Task: estimate the DFT (PBEsol) result for the band of the symmetric C-H stretch of CH3 bonded to C (one mode per cell) at the reacting site after the step Si-H* + Hf(NEtMe)4 → Si-NEtMe* + HfH(NEtMe)3 on 2×1-reconstructed (100) face of silicon with one hydrogen atom chemisorbed on every dimer atom (slab model with a cell area of 1.2 nm²) (remark: the product may have lower forms).
Answer: harmonic vibrational wavenumber ν̃ 2949 cm-1

Q: What does RPBE at r2SCAN's lattice give for C on Si's site next to Mg on Si's site in α-quartz SiO2 (P3221) (charge -2, C1 symmetry, local vibrational mode: the 3rd highest of 4, in a phonon gap) (remark: its lab check passed, but had no case like this)?
A: The ω_harm is 907 cm-1.

Q: What does PBEsol at r2SCAN's lattice give for a vacancy of O next to interstitial H in HfO2 (Pca21) (charge +1, at a 3-fold site of O, C1 symmetry, local vibrational mode: the 2nd highest of 3) (remark: the H fills the vacancy)?
A: The ω_harm is 954 cm-1.

Q: What does HSE06 at r2SCAN's lattice give for Ti on Si's site next to interstitial H in β-Si3N4 (P63/m) (charge +1, C1 symmetry, local vibrational mode: the highest of 4, mainly a stretch of N-H) (remark: rough, as the stretch pulls hard on its neighbours)?
A: The ω_harm is 2591 cm-1.